iridium silicide (IrSi) in Pnma, cleavage on the (010) plane, MnP-type structure, axes b < a < c, cut between atomic planes 1.63 Å apart, with Ir and Si outermost on both sides / r2SCAN / number of broken bonds per unit area: 28.8 per nm² / elastic stiffness C′_33 (x′_3 along the plane normal): 228 GPa
intermetallic CuZn in Pm3̄m, cleavage on the (111) plane, cut between atomic planes 0.84 Å apart, with Zn outermost on one side and Cu on the other / r2SCAN / number of broken bonds per unit area: 81.3 per nm² / elastic stiffness C′_33 (x′_3 along the plane normal): 283 GPa